Computed values

zinc(II) oxide, (10-10) film, about 11 Å thick, with cadmium in place of the outermost zinc | GGA-PBE | average nearest-neighbour interatomic distance: 2.003 Å | geometric thickness (center to center of the outermost atoms): 9.848 Å | nearest-neighbor distance between a substituted site and the rest of the film: 2.115 Å
AlIn6, (100) film, about 12 Å thick, with tin in place of the outermost indium | GGA-PBE | average nearest-neighbour interatomic distance: 3.051 Å | geometric thickness (center to center of the outermost atoms): 10.33 Å | nearest-neighbor distance between a substituted site and the rest of the film: 2.922 Å
(11-20) AlGaNAs surface in P3m1, no. 156, thickness t = 5.3 Å | GGA-PBEsol | average nearest-neighbour interatomic distance: 2.016 Å | height difference between the highest and lowest nuclei in the film: 4.540 Å | minimum distance between any two atoms: 1.829 Å
(110) WGeSi surface in I4mm, no. 107, thickness t = 11.5 Å | GGA-PBE | average nearest-neighbour interatomic distance: 2.568 Å | height difference between the highest and lowest nuclei in the film: 9.707 Å | minimum distance between any two atoms: 2.497 Å
(001) rock salt yttrium antimonide surface, thickness t = 15.3 Å | GGA-PBEsol | average nearest-neighbour interatomic distance: 3.022 Å | height difference between the highest and lowest nuclei in the film: 12.47 Å | minimum distance between any two atoms: 2.968 Å
Ni2GeSi in P21, (001) surface, 4.6 Å film | GGA-PBEsol | average nearest-neighbour interatomic distance: 2.329 Å | height difference between the highest and lowest nuclei in the film: 3.213 Å | minimum distance between any two atoms: 2.269 Å
(110) PdHf2 surface in I4/mmm, no. 139, thickness t = 9.2 Å | GGA-PBEsol | average nearest-neighbour interatomic distance: 2.760 Å | height difference between the highest and lowest nuclei in the film: 6.817 Å | minimum distance between any two atoms: 2.719 Å
(100) MoTaN surface in P4/nmm, no. 129, thickness t = 6.2 Å | GGA-PBE | average nearest-neighbour interatomic distance: 2.101 Å | height difference between the highest and lowest nuclei in the film: 4.653 Å | minimum distance between any two atoms: 2.009 Å